DFT results

gaseous ReMe, name: methylrhenium by ωB97M-V//ωB97X-D3(BJ) → vertical ionization potential 7.29 eV
wurtzite GaN with 33.3% In on the cation sublattice, cell and ions relaxed to zero stress, one Ga32In16N48 SQS cell, single ferroelectric domain by PBEsol (remark: not checked against measurements) → C11 288 GPa, C12 119 GPa, C13 94 GPa, C33 313 GPa, C44 73 GPa
polar orthorhombic ZrO2, Sr-for-Zr substitution, each chemical potential set to the energy per atom of the pure element by HSE06 (remark: a hybrid suits this metal reservoir poorly; not checked against measurements) → formation energy (E_F = E_g/2) 4.24 eV, favored charge state for the Fermi level at the gap center -2 e, defect formation energy at the valence band maximum (q = 0) 7.45 eV, defect formation energy at the valence band maximum (q = -2) 9.76 eV
MoF adsorbed on F-precovered Mo(110) with 10.7 F atoms per nm², 1.12 nm² surface supercell by optB88-vdW//rev-vdW-DF2 (remark: the same calculation in rev-vdW-DF2 missed its lab check on clean surfaces; the layer rearranges into a higher form than its reference, and a lower one may exist; the layer has a lower arrangement that the search missed) → E_f [reference phases: Mo(s), HF(g), H2(g)] 0.23 eV, shift in adsorption energy vs. the clean surface (positive if weaker) 0.72 eV
gaseous SiH3OCH3, 10 Pa mixed with 100 Pa of N2 by unimolecular rate theory on ωB97M-V//PBE0-D3(BJ) (remark: this method missed its lab check on main-group rates) → log10 k_uni (k_uni in s⁻¹, summed over all one-step decomposition channels) at 100 °C -23.9, log10 k_uni (k_uni in s⁻¹, summed over all one-step decomposition channels) at 200 °C -15.9, log10 k_uni (k_uni in s⁻¹, summed over all one-step decomposition channels) at 300 °C -10.8, log10 k_uni (k_uni in s⁻¹, summed over all one-step decomposition channels) at 400 °C -7.1, T at which k_uni,tot = 0.01 s⁻¹ (one-step decomposition) 615 °C
Si(100)-(2×1):Br with one Br on each dimer atom, etch step (*Si)2SiBr2 + Br(g) → (*Si)SiBr3 + *Si• (Br• breaking the Si-Si back bond; once the site has reacted with 1 Br2), surface unit cell of 1.18 nm² by HSE06-D3(BJ)//r2SCAN+rVV10 with a ωB97M-V cluster correction (remark: not checked against measurements; includes the strain of a crowded layer; its electronic state is in doubt; one ligand starts as a bridge to another atom; other bonds change too; without the halogen atom's spin-orbit coupling) → binding energy of the reactant on the surface before reaction (negative if bound) -0.33 eV
monoclinic HfO2 (P21/c), Co on Hf's site, charge 0, spin 5/2, about C1 symmetry, nucleus: Hf with 7 O at 2.04 to 2.24 Å, 3.78 Å from the atom with the most spin by HSE06 (remark: hardly checked against measurements for such a metal; a lower, rearranged state exists; the isotropic part lacks core polarization) → smallest-magnitude principal value of the ¹⁷⁷Hf hyperfine tensor 4.19 MHz, intermediate-magnitude principal value of the ¹⁷⁷Hf hyperfine tensor 4.27 MHz, ¹⁷⁷Hf principal hyperfine coupling constant (largest in magnitude) 5.73 MHz
formation of [Sb(C2O4)(OH)(H2O)] and H2O from [Sb(OH)3] and C2H2O4 in aqueous solution, ligand, in any protonation state: oxalate by PBE0-D3(BJ)/SMD//B3LYP-D4 with 12 explicit outer waters (remark: not checked against measurements, and ωB97M-V/SMD's mean absolute error on binding constants is 1.8 log units) → log10(K_eq) at T = 25 °C 5.6
purple plague (AuAl2), r2SCAN-relaxed structure by PBEsol → ballistic-limit conductance per cross-sectional area, current crossing the (001) plane 0.743 ×10¹⁵ S/m², ballistic-limit conductance per cross-sectional area, current crossing the (110) plane 0.719 ×10¹⁵ S/m², ballistic-limit conductance per cross-sectional area, current crossing the (111) plane 0.762 ×10¹⁵ S/m²
regular near-interface Si–Si bond in SiO2/Si0.75Ge0.25(001) (Si0.75Ge0.25 pseudomorphic to Si), 1.6 Å into the Si0.75Ge0.25 from interface 1, total charge 0, reaction: Si-Si + HF → Si-F + H-Si by HISS (remark: one path at one site in one model; not checked against measurements) → activation energy of the forward reaction 2.26 eV
wz-GaN:Li,Nb with 8.33% Li and 8.33% Nb as percentages of all cation sites, zero pressure, single Ga40Li4Nb4N48 SQS realization, uniform (no nucleation or domain walls) switching through the layered hexagonal structure by r2SCAN (remark: not checked against measurements) → polarization switching barrier 277.8 meV per formula unit, energy offset of the reversed-polarization state from the starting state, without dopant migration -5.9 meV per formula unit, switched charge density along c divided by two (P_s) 122.7 μC/cm²
the gas-phase reaction Sc(acnac)3 → Sc(acnac)2 + acnac, acnac: 4-methylamino-3-penten-2-onato by a collision-limit estimate on ωB97M(2)//PBE0-D3(BJ) (remark: not checked against measurements; the functionals disagree widely) → upper limit of log10 k∞ (k∞ in s⁻¹) at 200 °C -31.0, upper limit of log10 k∞ (k∞ in s⁻¹) at 300 °C -21.8, upper limit of log10 k∞ (k∞ in s⁻¹) at 400 °C -15.3
amorphous In-Ga-Zn-O (In:Ga:Zn = 2:1:2), In atom (bonded to 5 O; 2.50 Å from the defect) at an O vacancy holding one H (charge +1; as H on metal; the missing O was bonded to 3 In and 1 Ga; nearest metals Ga at 1.8 Å, In at 2.4 Å, In at 2.5 Å, In at 2.5 Å and Ga at 3.6 Å) by r2SCAN (remark: such values missed their lab check, which had only other elements; a learned potential made the glass) → ¹¹⁵In nuclear quadrupole coupling constant (C_Q) -261 MHz, η_Q 0.64
the gas-phase dissociative ionization e⁻ + Si2H3 → SiH2Si⁺ + H + 2 e⁻, parent molecule: disilenyl radical by ωB97M-V//ωB97X-D3(BJ) (remark: not checked against measurements) → thermochemical threshold at 0 K 10.46 eV
alpha-Al2O3 (R-3c), vanadium-for-Al substitution, charge +2, atom: O with 1 V at 1.77 Å and 3 Al at 1.93 to 2.13 Å, 1.8 Å from the defect by PBEsol ΔSCF on r2SCAN geometries (remark: such values missed their lab check) → O 1s core-level shift (CLS) referenced to the ideal bulk crystal 1.22 eV
α-cristobalite SiO2(101) with 4.9 single silanols per nm², etch step (*NH)(*O)2SiF + H(g) → (*O)2SiHF + *NH• (H• breaking the Si-N back bond, from the Si side; NH in place of one of the site's O neighbours), 1.63 nm² cell by r2SCAN+rVV10 (remark: the product is barely a minimum) → zero-point energy correction to the reaction energy, from separated reactants to product 0.17 eV